First-principles data

Pt3Ni2In (P4/mmm) | LDA (remark: doubtful) | formation energy -0.1 eV per atom
Nb2TaMg3N6 (C2/m) | rev-vdW-DF2 (remark: doubtful: it includes the strain energy of another functional's geometry) | formation energy -1.2 eV per atom
IrMoGe (F-43m) | RPA@r2SCAN | formation energy -0.1 eV per atom
Zn3LaCd2 (P6/mmm) | LDA | formation energy -0.2 eV per atom
Al4In3P4As3 (R3m) | GGA-PBEsol | formation energy -0.3 eV per atom
RbMgSbCl6 (P312) | HSE | formation energy -1.5 eV per atom
BeCdSeTe (P3m1) | PET-OMat-S (machine-learned potential) | formation energy -0.4 eV per atom
Ga3MgCa (I-4m2) | GGA-PBEsol | formation energy -0.4 eV per atom
SnCd4Te5 (Imm2) | MACE-MPA-0+D3(BJ) (machine-learned potential) (remark: doubtful: it relaxed to a cell whose proportions differ from the given one's by over 8%) | formation energy -0.3 eV per atom
Zn3Ti (P63/mmc) | BLYP (remark: doubtful: it includes the strain energy of another functional's geometry) | formation energy -0.2 eV per atom
In3GaAl2As6 (P-4m2) | r²SCAN | formation energy -0.5 eV per atom
Pd4Ti (I4/m) | mBEEF (remark: doubtful: it includes the strain energy of another functional's geometry) | formation energy -0.5 eV per atom
Li5RbH4At2 (C222) | optB88-vdW | formation energy -0.6 eV per atom
Sc2PbSb (R-3m) | HSE | formation energy -0.7 eV per atom
AlGaInAs3 (Cm) | GGA-PBEsol | formation energy -0.3 eV per atom
Cd3Hg2S2Te3 (R3m) | PET-OMat-S (machine-learned potential) | formation energy -0.3 eV per atom
Cd3HgZn2Se6 (Cm) | optPBE-vdW | formation energy -0.6 eV per atom
Cd3ZnSTe3 (P3m1) | MACE-MPA-0 (machine-learned potential) | formation energy -0.5 eV per atom
Ca4Si2Se7S (Pm) | r²SCAN | formation energy -1.6 eV per atom
Al5NAs3Sb (Cm) | GGA-PBEsol | formation energy -0.4 eV per atom
InGa2AlAs4 (C2/m) | MACE-MPA-0 (machine-learned potential) | formation energy 0.0 eV per atom
ScCa2O3Cl (P4/nmm) | r²SCAN | formation energy -3.3 eV per atom
GaNi4Sc (Cmmm) | RPA@r2SCAN | formation energy -0.4 eV per atom
NiBaAs2 (Cmcm) | GGA-PBEsol | formation energy -0.8 eV per atom